Calculated properties

- MnSb4Se7 (C2/m), neutral selenium monovacancy (VSe) (next to 1 Mn and 3 Sb), cell size N_atoms = 36: DFT-PBEsol (remark: not the ground state) calculated energy gap between occupied and unoccupied states 0.036 eV
- Sc3Ga2N5(010) surface (Immm), 6.7-Å-thick slab: DFT (r2SCAN) calculated energy gap 1.29 eV